Calculated properties

| crystal | system | theory | remark | adsorption Gibbs free energy ΔG_ads(T, p) at T = 200 °C and p = 10 Pa, harmonic approximation [eV] | adsorption Gibbs free energy ΔG_ads(T, p) at T = 300 °C and p = 10 Pa, harmonic approximation [eV] | adsorption Gibbs free energy ΔG_ads(T, p) at T = 400 °C and p = 10 Pa, harmonic approximation [eV] |
|---|---|---|---|---|---|---|
| CH2NH on W(110) | - | RPBE//rev-vdW-DF2 | the same calculation in rev-vdW-DF2 missed its lab check on binding energies | -0.65 | -0.38 | -0.12 |
| SiH3OC(CF3)(CHC(CF3)(O)) on Ir(211) | - | optB88-vdW//rev-vdW-DF2 | the same calculation in rev-vdW-DF2 missed its lab check on binding energies; some starts fell apart, so it may be short-lived | -1.21 | -0.89 | -0.58 |
| O2 on Si-terminated Mo5Si3(110) | - | RPBE//rev-vdW-DF2 | the same calculation in rev-vdW-DF2 missed its lab check on binding energies; some starts fell apart, so it may be short-lived | -0.98 | -0.73 | -0.49 |
| MoOF2 on Mo(321) | - | rev-vdW-DF2 | this method missed its lab check on binding energies; some starts fell apart, so it may be short-lived | -4.01 | -3.71 | -3.41 |
| CH3I surface species on an MoSi2(112) slab (tetragonal, Si-terminated) | - | r²SCAN+rVV10//rev-vdW-DF2 | the same calculation in rev-vdW-DF2 missed its lab check on binding energies | 0.50 | 0.72 | 0.92 |
| cyclo[CH(CH(CH3)2)CH2CH2CH(CH3)CH2CH2] adsorbed on Ru(0001) | - | optB88-vdW//rev-vdW-DF2 | the same calculation in rev-vdW-DF2 missed its lab check on binding energies | -0.02 | 0.25 | 0.51 |
| Al(acac)I2 adsorbed on Al/Ir-terminated IrAl(110) | acac: acetylacetonate | rev-vdW-DF2 | this method missed its lab check on binding energies; some starts fell apart, so it may be short-lived | -0.84 | -0.50 | -0.16 |
| MoOI on Si-terminated Mo3Si(110) | - | optB88-vdW//rev-vdW-DF2 | the same calculation in rev-vdW-DF2 missed its lab check on binding energies | -3.88 | -3.58 | -3.29 |
| AlCpCl2 adsorbed on Al-terminated Al3Ta(110) | - | r²SCAN+rVV10//rev-vdW-DF2 | the same calculation in rev-vdW-DF2 missed its lab check on binding energies | -1.08 | -0.80 | -0.53 |
| Al(CH3CH(CH2)CH3)2F on Al/Rh-terminated RhAl(110) | - | rev-vdW-DF2 | this method missed its lab check on binding energies | -0.65 | -0.34 | -0.03 |
| Al(CH3CH(CH2)CH3)2(CH3) adsorbed on Al-terminated Al3Ti(110) | - | optB88-vdW//rev-vdW-DF2 | the same calculation in rev-vdW-DF2 missed its lab check on binding energies; some starts fell apart, so it may be short-lived | 0.42 | 0.73 | 1.03 |
| CO adsorbed on Al-terminated RuAl(100) | - | r²SCAN+rVV10//rev-vdW-DF2 | the same calculation in rev-vdW-DF2 missed its lab check on binding energies | 0.24 | 0.46 | 0.67 |
| NH3 adsorbed on the Si/Ti termination of Ti5Si3(0001) | - | rev-vdW-DF2 | this method missed its lab check on binding energies; the program warned about an electronic state | -0.11 | 0.11 | 0.33 |
| CH3CH2CHCH2 on Rh(211) | - | r²SCAN+rVV10//rev-vdW-DF2 | the same calculation in rev-vdW-DF2 missed its lab check on binding energies; the slab's lower magnetic state isn't used | -0.83 | -0.56 | -0.29 |
| C2H4 on Si-terminated CoSi2(111) | - | optB88-vdW//rev-vdW-DF2 | the same calculation in rev-vdW-DF2 missed its lab check on binding energies | 0.63 | 0.88 | 1.13 |
| SiH3Cl* on TiSi2(131) (C54 phase, Si/Ti termination, cell with a < b < c) | - | rev-vdW-DF2 | this method missed its lab check on binding energies; some starts fell apart, so it may be short-lived | -0.38 | -0.14 | 0.11 |
| MoOCl4 adsorbed on the Mo/N-terminated (001) surface of β-Mo2N | - | rev-vdW-DF2 | this method missed its lab check on binding energies; some starts fell apart, so it may be short-lived | -4.83 | -4.53 | -4.24 |
| (CH3)2NNH2 adsorbed on the N/Ti termination of TiN(100) | - | rev-vdW-DF2 | this method missed its lab check on binding energies | 0.23 | 0.50 | 0.77 |
| SiBr4 surface species on an WSi2(112) slab (tetragonal, Si-terminated) | - | r²SCAN+rVV10//rev-vdW-DF2 | the same calculation in rev-vdW-DF2 missed its lab check on binding energies | 0.73 | 0.98 | 1.23 |
| CH2CCH2 adsorbed on Ni-terminated δ-Ni2Si(100) (axes b < a < c) | - | optB88-vdW//rev-vdW-DF2 | the same calculation in rev-vdW-DF2 missed its lab check on binding energies | -0.33 | -0.07 | 0.19 |
| CHCCHCCF2(ads) on Al-terminated CuAl2(001), θ phase | - | RPBE//rev-vdW-DF2 | the same calculation in rev-vdW-DF2 missed its lab check on binding energies | -1.39 | -1.08 | -0.76 |
| EtCpH adsorbed on Al/Co-terminated CoAl(110) | EtCpH: 1-ethylcyclopentadiene | r²SCAN+rVV10//rev-vdW-DF2 | the same calculation in rev-vdW-DF2 missed its lab check on binding energies; the slab's lower magnetic state isn't used | -0.93 | -0.63 | -0.32 |
| AlH2(dmap) adsorbed on Al/Ni-terminated NiAl(110) | dmap: 1-dimethylamino-2-propoxide | r²SCAN+rVV10//rev-vdW-DF2 | the same calculation in rev-vdW-DF2 missed its lab check on binding energies | -1.11 | -0.82 | -0.54 |
| SiCl3I on Si-terminated TaSi2(10-12) | - | rev-vdW-DF2 | this method missed its lab check on binding energies | 0.79 | 1.05 | 1.30 |